Simulation summary

clean GaAs(110), reaction Sb (adatom) + As (top layer) → Sb (top layer) + As (adatom) (an adatom's exchange into the top layer), 1.35 nm² cell by rev-vdW-DF2//r2SCAN+rVV10 (remark: not checked against measurements) => energy change of the reaction 0.51 eV
the aqueous equilibrium [Hf(C2H3O2)(OH)3(H2O)2] + C2H4O2 ⇌ [Hf(C2H3O2)2(OH)2(H2O)2] + H2O, ligand, in any protonation state: acetate by DLPNO-CCSD(T)/CBS//B3LYP-D4 plus ωB97M-V/SMD solvation with no outer waters (remark: not checked against measurements, and ωB97M-V/SMD's mean absolute error on binding constants is 8.1 log units) => log_10 K (25 °C) 2.5
dimerized Si(100)-(2×1) surface saturated with one Cl atom per dimer atom, reaction Cl* + SiH3Me → H* + SiH2MeCl (SiH3Me = methylsilane), lateral cell area: 1.18 nm² by HSE06-D3(BJ)//r2SCAN+rVV10 (remark: not checked against measurements) => energy change of reaction from isolated reactants to adsorbed products -0.17 eV, E(separated products) − E(separated reactants) -0.08 eV
CHC(O)O* → CO2* + CH* on Ru(10-11) by optB88-vdW//rev-vdW-DF2 (remark: not checked against measurements) => reaction energy at infinite separation of the adsorbed species -0.84 eV
cyclo[C(CH2)CHCHCHCH] adsorbed on Si-terminated PtSi(011) (axes b < a < c) by optB88-vdW//rev-vdW-DF2 (remark: the same calculation in rev-vdW-DF2 missed its lab check on binding energies) => harmonic ΔG_ads at 200 °C, 10 Pa -1.33 eV, harmonic ΔG_ads at 300 °C, 10 Pa -1.05 eV, harmonic ΔG_ads at 400 °C, 10 Pa -0.76 eV
MeNH2 adsorbed on bare Mo(110), molecular adsorption, coverage 0.89 nm⁻² by r2SCAN+rVV10 => length of the shortest adsorbate-to-surface N-Mo bond 2.29 angstrom, largest Δr(C–N) upon adsorption 0.015 angstrom, largest Δr(N–H) upon adsorption 0.006 angstrom, largest Δr(C–H) upon adsorption -0.005 angstrom
Al3Nb in I4/mmm, Nb on Al's site, the 2b Al site, D022 structure by RPBE + defect scattering theory (remark: not checked against measurements; only the initial slope, as a whole at.% may add far less; may not be converged with the cell's size) => orientationally averaged specific residual resistivity (dilute limit) 136 μΩ cm per at.%
monoclinic IGZO in P2/m, V_In-Ga_Zn pair, Ga and Zn ordered in rows, charge -1, spin 1/2, on the In site with 6 O at a mean 2.19 Å, about Cs symmetry, nucleus: In with 6 O at 2.11 to 2.29 Å, 3.97 Å from the atom with the most spin, mean of 2 alike by HSE06 (remark: the isotropic part lacks core polarization) => isotropic hyperfine coupling constant a_iso for ¹¹⁵In -2.88 MHz, anisotropic ¹¹⁵In hyperfine interaction constant b (A∥ = a + 2b) 0.25 MHz